First-principles data

## AgBaGdPo3 (Cmcm)
r²SCAN+rVV10 results
unsigned on-site spin magnetic moment (Gd, w/ SOC): 7.01 Bohr magnetons

## NiSc2Si (P2_1/m)
r2SCAN results
density of states at the Fermi level: 0.19 per eV per atom